First-principles data

Within GLLB-SC, Cu₃MoAsSe₃ (R3m, no. 160) is found to have a calculated Eg (GLLB-SC) of 1.05 eV. Within GLLB-SC, BaSr2Ca2Si2N6 (C2/c) is found to have a calculated Eg (GLLB-SC) of 3.97 eV. Rb₃Bi₇O₉Te₃ (P6₃, no. 173) was studied in GLLB-SC, where its calculated Eg (GLLB-SC) equals 2.55 eV. oxammite ((NH₄)₂C₂O₄·H₂O) was studied in GLLB-SC, where its calculated Eg (GLLB-SC) equals 5.69 eV. Within GLLB-SC, NaSn₂I₃Br₂ (Cmcm, no. 63) is found to have a calculated Eg (GLLB-SC) of 2.34 eV.